| Formula | System | Functional | Remark | Electronic energy change of the reaction, ΔE [eV] | Gibbs free energy change at 200 °C for gaseous reactants and products each at 1 bar [eV] | Gibbs free energy change at 300 °C for gaseous reactants and products each at 1 bar [eV] | Gibbs free energy change at 400 °C for gaseous reactants and products each at 1 bar [eV] |
|---|---|---|---|---|---|---|---|
| the reaction MoI4(g) + 2 CH3OH(g) → Mo(s) + 2 HCHO(g) + 4 HI(g) | - | r²SCAN+rVV10//rev-vdW-DF2 | this method missed its lab check, putting depositions too far uphill | 4.02 | 1.56 | 1.19 | 0.81 |
| reaction Rh(acac)(CO)2(g) + 3/2 N2H4(g) → Rh(s) + 3 HCN(g) + 4 CO(g) + 5 H2(g) | acac: acetylacetonate | RPBE//rev-vdW-DF2 | this method missed its lab check, putting depositions too far uphill | 7.05 | -0.83 | -2.15 | -3.48 |
| reaction Ru(CH2CHCHCH2)(PhEt)(g) + 14/5 N2H4(g) → Ru(s) + 4/5 PhEt(g) + 28/5 HCN(g) + 34/5 H2(g) | PhEt: ethylbenzene | r²SCAN+rVV10//rev-vdW-DF2 | this method missed its lab check, putting depositions too far uphill | 6.59 | -1.60 | -2.92 | -4.27 |
| the reaction Ti(CH3)2Cp2(g) + 2 SiH3CH3(g) → TiSi2(s) + 14/5 CpH(g) + 28/5 H2(g) | - | rev-vdW-DF2 | this method missed its lab check, putting depositions too far uphill | 2.78 | -0.86 | -1.48 | -2.11 |